Calculated properties

1. amorphous InGaZnO4, O atom (bonded to 2 In and 2 Ga; 3.44 Å from the defect) at interstitial H (charge -1; as a hydroxyl; nearest metals Zn at 2.2 Å, Zn at 2.3 Å, Ga at 2.4 Å, In at 2.7 Å and In at 3.0 Å): HSE06 on r²SCAN geometries (remark: such values missed their lab check; a learned potential made the glass; it may ionize in a larger cell; metals trap two of the electrons, and in HSE06 such forms are almost never as stable as charge +1; includes a lasting rearrangement of the glass) electric quadrupole coupling constant C_Q of the O-17 nucleus -2.03 MHz